interstitial Cl in amorphous In-Zn oxide (In:Zn = 1:3), mean over sites by r²SCAN + transition-state theory (remark: a learned potential made the glass; not checked against measurements; a lower hop is often missed; one hop doesn't show how mobile it is) → log10 of the lowest-barrier hop's rate per second (charge -1, Cl moves to another place, at 100 °C) -4.9, log10 of the lowest-barrier hop's rate per second (charge -1, Cl moves to another place, at 250 °C) 0.1, log10 of the lowest-barrier hop's rate per second (charge -1, Cl moves to another place, at 400 °C) 2.8
interstitial H in amorphous In-Ga-Zn oxide (In:Ga:Zn = 1:3:2), mean over sites by r²SCAN + transition-state theory (remark: a learned potential made the glass; not checked against measurements) → log10 of the lowest-barrier hop's rate per second (charge +1, the proton moves to another O, at 100 °C) 4.5, log10 of the lowest-barrier hop's rate per second (charge +1, the proton moves to another O, at 250 °C) 6.8
V_O filled by one H in amorphous In-Ga-O, In:Ga = 2:1, average over sites by r²SCAN + transition-state theory (remark: a learned potential made the glass; not checked against measurements; in r2SCAN it would probably ionise first at some sites) → log10 of the lowest-barrier hop's rate per second (charge +1, H moves among the metals, at 100 °C) -9.3, log10 of the lowest-barrier hop's rate per second (charge +1, H moves among the metals, at 250 °C) -2.9, log10 of the lowest-barrier hop's rate per second (charge +1, H moves among the metals, at 400 °C) 0.7
H_i in a-In-Sb-O (In:Sb = 5:1), average over sites by DD-PBE0 + transition-state theory with r²SCAN prefactors (remark: a learned potential made the glass; not checked against measurements; in r2SCAN it would probably ionise first at some sites) → log10 of the lowest-barrier hop's rate per second (charge -1, H moves among the metals, at 100 °C) 5.7, log10 of the lowest-barrier hop's rate per second (charge -1, H moves among the metals, at 250 °C) 7.8, log10 of the lowest-barrier hop's rate per second (charge -1, H moves among the metals, at 400 °C) 9.0